First-principles data

r²SCAN+D3(BJ) gives a neutral vacant Hf site (site 4 of 4) in Hf4PtSe6Te4 [P3m1] (45-atom supercell) an average DOS within approximately ±0.4 eV of the Fermi level of 0.150 states/eV per atom. optB88-vdW gives neutral antisite Ta on the Hf sublattice (site 1 of 2) in Hf2Ta3Mo3C8 [P1] (32-atom supercell) (remark: doubtful: the cells may differ in a second way, such as a distortion that only some of them made, so their differences needn't come from the stated change) an average DOS within approximately ±0.4 eV of the Fermi level of 0.288 states/eV per atom. SG4 predicts that an Ag-on-Pd substitution in YPdAl5 [P4/mmm] (1 of 4 replaced) has an average DOS within approximately ±0.4 eV of the Fermi level of 0.330 states/eV per atom. GGA-PBEsol gives an Al-on-Mo substitution in D019 MoCo3 (x_Al = 16.7%) an average DOS within approximately ±0.4 eV of the Fermi level of 1.007 states/eV per atom, a net spin magnetic moment per cell of 0.000 Bohr magnetons and a highest spin magnetic moment among all atomic sites of 0.000 Bohr magnetons. N12 gives Ir3PtGa4 [P4/mmm] an average DOS within approximately ±0.4 eV of the Fermi level of 0.263 states/eV per atom. BEEF-vdW predicts that a Ga-on-Sn substitution in ScCuSnSe2Te [Cmcm] (1 of 6 replaced) has an average DOS within approximately ±0.4 eV of the Fermi level of 0.179 states/eV per atom. GGA-PBEsol gives Pd9NiIn2 [P4/mmm] an average DOS within approximately ±0.4 eV of the Fermi level of 1.067 states/eV per atom. OFR2 predicts that a Ga-on-Zn substitution (next to 4 Ir and 6 Zn) in SrIr5Zn7 [C2] (1 of 14 replaced) has an average DOS within approximately ±0.4 eV of the Fermi level of 0.552 states/eV per atom.